Simulation summary

With r2SCAN+rVV10, we obtain for glassy Sn–In–Si–O (13.5 at.% Sn, 12.4 at.% In, 9.6 at.% Si and 64.6 at.% O) (remark: a learned potential made the glass) an average BEC of In of 3.33 e, an average BEC of O of -1.95 e, an average BEC of Si of 3.36 e and an average BEC of Sn of 3.98 e.